DFT results

With r2SCAN with HSE06 band edges, we obtain for a substitutional Se impurity at the Sb site in IrSb$_2$ (P2$_1$/c, #14) (crystallographic site 4e, x/a = 0.16, y/b = 0.64, z/c = 0.32) (remark: further charges may be stable) a PL FWHM (300 K, hole capture, initial charge -1) of 0.22 eV.
Calculations on a substitutional Si impurity at the Sb site in BaNbSbO$_6$ (P$\bar{3}$1c, #163) with r2SCAN with HSE06 band edges (remark: further charges may be stable) yield an emission FWHM at 300 K for electron capture in charge state 0 of 0.88 eV.
With HSE06, we obtain for the Hf–N complex (Hf$_{Al}$–N$_{i}$) in AlN (aluminium nitride) (remark: shallow levels aren't counted) a highest stable charge state of 2 e and a lower limit of the stable charge-state range of -2 e.
With HSE06, we obtain for a (010) slab of BaAl$_4$S$_7$ (Pmn2$_1$, #31) (outermost layer BaS$_3$, subsurface 2 Al, from the bulk band edges) a VBM depth below vacuum of 6.83 eV.
Calculations on CuSeO$_3$ (cupric selenite) (C2/m, #12) with r2SCAN+rVV10 yield a ΔE$_{hull}$ of 20 meV per atom, a crystal binding energy relative to isolated atoms of 3.89 eV atom⁻¹ and a volumetric mass density of 4.60 g cm⁻³.
Calculations on the O vacancy in Ga$_3$AlO$_6$ (P$\bar{1}$, #2) (Wyckoff 2i, x = 0.23, y = 0.33, z = 0.39, growth conditions giving the defect its lowest formation energy) with r2SCAN with HSE06 band edges (remark: further charges may be stable) yield a formation energy E$_f$ of the defect with charge +2 for a Fermi level at the top of the valence band of -3.92 eV, a formation energy E$_f$ of the defect with charge +1 for a Fermi level at the top of the valence band of -0.91 eV and a formation energy E$_f$ of the defect with charge 0 for a Fermi level at the top of the valence band of 1.66 eV.
Calculations on migration of the Cu interstitial in delafossite copper(I) gallium oxide (R$\bar{3}$m, #166) (ion charge: 1, path: the easiest) with r2SCAN on a learned potential's paths yield a diffusion barrier of 0.09 eV.
Calculations on the F–Mg complex (F$_{C}$–Mg$_{Si}$) in 4H-carborundum with HSE06 yield a metastable (+1/0) thermodynamic transition level above the valence band edge of 1.99 eV, a metastable (+1/0) thermodynamic transition level below the conduction band edge of 1.15 eV, a metastable (0/-1) thermodynamic transition level above the valence band edge of 1.81 eV and a metastable (0/-1) thermodynamic transition level below the conduction band edge of 1.33 eV.
Calculations on the Te–vacancy complex (Te$_{As}$–V$_{Al}$) in AlAs (aluminium arsenide) with HSE06 yield a (+1/0) thermodynamic transition level above the valence band edge of 0.31 eV, a (+1/0) thermodynamic transition level below the conduction band edge of 1.78 eV, a (0/-1) thermodynamic transition level above the valence band edge of 0.74 eV, a (0/-1) thermodynamic transition level below the conduction band edge of 1.35 eV, a (-1/-2) thermodynamic transition level above the valence band edge of 1.07 eV and a (-1/-2) thermodynamic transition level below the conduction band edge of 1.02 eV.
Calculations on the (001) surface of alpha-Zn2V2O7 (C2/c) (ending in Zn over O, from the bulk band edges) with r2SCAN yield a CBM depth below vacuum of 4.25 eV.
Calculations on a (010) slab of high-temperature clinoenstatite (magnesium metasilicate) (C2/c, #15) (outermost layer a half-occupied layer of O, subsurface Mg) with r2SCAN yield a calculated E$_g$(surface) of 4.62 eV.
With DD-RSH-CAM, we obtain for a substitutional Mg impurity at the In site in BiInS$_3$ (P2$_1$/m, #11) a (+1/-1) thermodynamic transition level above the valence band edge of 0.55 eV and a (+1/-1) thermodynamic transition level below the conduction band edge of 1.53 eV.
With r2SCAN, we obtain for a random alloy of Ta$_{1.5}$Mo$_{1.5}$B$_2$ (P4/mbm, #127) an atomic volume of 11.9 Å^3/atom.
With HSE06, we obtain for a (010) slab of RbSbO$_2$ (C2/c, #15) (outermost layer Rb, subsurface Sb, from the bulk band edges) a CBM depth below vacuum of 1.05 eV.
With r2SCAN with HSE06 band edges, we obtain for the S vacancy in Ag$_2$MgSiSe$_3$S (Cm, #8) an emission FWHM at 300 K for electron capture in charge state +2 of 0.41 eV.
Calculations on the (110) surface of AuCu3-type YIn3 (Pm-3m) (ending in half a plane of In over YIn) with r2SCAN yield an outward relaxation of surface In atoms relative to the slab center of -0.14 Å.